- MgZn7O8 [C2/m], Cd substituting for Zn (site 1 of 4), 1 in 21: r2SCAN computed maximum bandgap in the neighbourhood of the Fermi energy 1.736 eV, computed HOMO-LUMO energy gap ΔE_HL 1.736 eV
- monoclinic ordered In0.125Al0.875P0.5As0.5 [Pm, No. 6]: HSE06 computed maximum bandgap in the neighbourhood of the Fermi energy 2.317 eV, computed HOMO-LUMO energy gap ΔE_HL 2.317 eV
- tetragonal Li2CaHfF8 [I-4, No. 82], neutral interstitial H (H(i)), 24-atom supercell: DD-r2SCANH computed maximum bandgap in the neighbourhood of the Fermi energy 8.098 eV, computed HOMO-LUMO energy gap ΔE_HL 8.098 eV, net spin magnetic moment per cell 1 μ_B, highest spin moment of any atom 0.741 μ_B
- K2CdTiO4 [I-4]: RS-DDH computed maximum bandgap in the neighbourhood of the Fermi energy 5.627 eV, computed HOMO-LUMO energy gap ΔE_HL 5.627 eV
- Sr6SeTe5 [C2/m], Bi substituting for Te (site 1 of 3), 1 in 15: PBEsol computed maximum bandgap in the neighbourhood of the Fermi energy 1.049 eV, computed HOMO-LUMO energy gap ΔE_HL 0.000 eV
- rhombohedral Ge2Bi2Te5 [R3m, No. 160], substitutional Sb impurity at the Bi site (Sb(Bi)) (site 2 of 2), 1 of 8 replaced: r2SCAN+rVV10 computed maximum bandgap in the neighbourhood of the Fermi energy 0.334 eV, computed HOMO-LUMO energy gap ΔE_HL 0.334 eV
- monoclinic GaAl2P2As [Cm, No. 8], neutral P vacancy (V(P)) (next to 2 Al and 2 Ga), 36-atom supercell: HSE06 computed maximum bandgap in the neighbourhood of the Fermi energy 1.310 eV, computed HOMO-LUMO energy gap ΔE_HL 0.000 eV
- hexagonal In2AlN3 [P63mc, No. 186]: optB88-vdW computed maximum bandgap in the neighbourhood of the Fermi energy 0.511 eV, computed HOMO-LUMO energy gap ΔE_HL 0.511 eV